{"compound": "non-crystalline ZrWIr (atomic ratio Zr:W:Ir = 67:28:5)", "method": "r2SCAN", "remark": "a learned potential made the glass; some cells are partly ordered", "electrical resistivity at 300 K from the Kubo-Greenwood formula [μΩ-cm]": 153}
{"compound": "amorphous B40Mo37W13N10", "method": "r2SCAN", "remark": "a learned potential made the glass", "electrical resistivity at 300 K from the Kubo-Greenwood formula [μΩ-cm]": 172}
{"compound": "amorphous W0.8Cu0.15P0.05 alloy", "method": "r2SCAN", "remark": "a learned potential made the glass", "electrical resistivity at 300 K from the Kubo-Greenwood formula [μΩ-cm]": 150}
{"compound": "amorphous Ca60Al40", "method": "r2SCAN", "remark": "a learned potential made the glass", "electrical resistivity at 300 K from the Kubo-Greenwood formula [μΩ-cm]": 236}
{"compound": "amorphous Zr0.7Si0.16Ta0.14 alloy", "method": "r2SCAN", "remark": "a learned potential made the glass", "electrical resistivity at 300 K from the Kubo-Greenwood formula [μΩ-cm]": 171}
{"compound": "amorphous Ca0.59Zr0.2Mg0.16P0.05 alloy", "method": "r2SCAN", "remark": "a learned potential made the glass; the alloy has partly unmixed", "electrical resistivity at 300 K from the Kubo-Greenwood formula [μΩ-cm]": 143}
{"compound": "amorphous Ni55Ta20Si15Al10", "method": "r2SCAN", "remark": "a learned potential made the glass", "electrical resistivity at 300 K from the Kubo-Greenwood formula [μΩ-cm]": 193}
{"compound": "amorphous Zr54W28Al18", "method": "r2SCAN", "remark": "a learned potential made the glass", "electrical resistivity at 300 K from the Kubo-Greenwood formula [μΩ-cm]": 160}
{"compound": "amorphous tantalum-silicon (60 at.% Ta and 40 at.% Si)", "method": "r2SCAN", "remark": "a learned potential made the glass", "electrical resistivity at 300 K from the Kubo-Greenwood formula [μΩ-cm]": 191}
{"compound": "amorphous Zr0.41Ca0.27Hf0.23Cu0.09 alloy", "method": "r2SCAN", "remark": "a learned potential made the glass; the alloy has partly unmixed", "electrical resistivity at 300 K from the Kubo-Greenwood formula [μΩ-cm]": 203}
{"compound": "amorphous Ni0.57W0.43 alloy", "method": "r2SCAN", "remark": "a learned potential made the glass; some cells are partly ordered", "electrical resistivity at 300 K from the Kubo-Greenwood formula [μΩ-cm]": 135}
{"compound": "amorphous zirconium-tungsten-nitrogen (50 at.% Zr, 10 at.% W and 40 at.% N)", "method": "r2SCAN", "remark": "a learned potential made the glass; some cells are partly ordered", "electrical resistivity at 300 K from the Kubo-Greenwood formula [μΩ-cm]": 305}
{"compound": "amorphous Ni61Si33Ta6", "method": "r2SCAN", "remark": "a learned potential made the glass; some cells are partly ordered", "electrical resistivity at 300 K from the Kubo-Greenwood formula [μΩ-cm]": 187}
{"compound": "amorphous Ni58Zr35Si7", "method": "r2SCAN", "remark": "a learned potential made the glass", "electrical resistivity at 300 K from the Kubo-Greenwood formula [μΩ-cm]": 175}
{"compound": "amorphous W0.67Si0.33 alloy", "method": "r2SCAN", "remark": "a learned potential made the glass", "electrical resistivity at 300 K from the Kubo-Greenwood formula [μΩ-cm]": 184}
{"compound": "amorphous W40Ni25P25Si10", "method": "r2SCAN", "remark": "a learned potential made the glass", "electrical resistivity at 300 K from the Kubo-Greenwood formula [μΩ-cm]": 218}